compound; system; method; remark; log10(sr) at 300 °C, with sr the reactive sticking coefficient without blocking by the layer
CH₃CH₂OH(ads) → CH₃CHOH(ads) + H(ads) on Rh(111) at a CO precoverage of 9.9 nm⁻²; cell cross-section 1.01 nm^2; harmonic transition-state theory on r²SCAN+rVV10//rev-vdW-DF2; "the same calculation in rev-vdW-DF2 missed its lab check on clean surfaces' barriers; the barrier may be too high, as the path starts above the reactants' lowest state; the barrier may be too low, as DFT didn't follow the whole path; any barrier to entering the layer is left out; the slab's lower magnetic state isn't used"; -1.4
the reaction Mo(C6H6)(CO)3* → Mo(C6H6)(CO)2* + CO* on Mo(110) precovered with 11.4 O per nm²; 1.75 nm² cell; harmonic transition-state theory on RPBE//rev-vdW-DF2; "the layer has a lower arrangement that the search missed; the layer rearranges into a higher form than its reference, and a lower one may exist"; -23.3
the reaction Cu(acac)2* → Cu(acac)* + acac* on Al-terminated θ-CuAl2(001) precovered with 2.7 C2H5 per nm²; 1.83 nm² cell, acac: acetylacetonate; harmonic transition-state theory on rev-vdW-DF2; "this method missed its lab check on clean surfaces' barriers; the saddle has no imaginary mode on a rigid slab; the surface itself rearranges; may be too fast, as any rise to the separated fragments isn't counted"; 0.0
the reaction CH3CH2OH* → CH3CH2O* + H* on Ru(0001) precovered with 1.9 (EtCp) per nm²; 1.59 nm² cell; harmonic transition-state theory on r²SCAN+rVV10//rev-vdW-DF2; "the same calculation in rev-vdW-DF2 missed its lab check on clean surfaces' barriers; any barrier to entering the layer is left out"; -1.1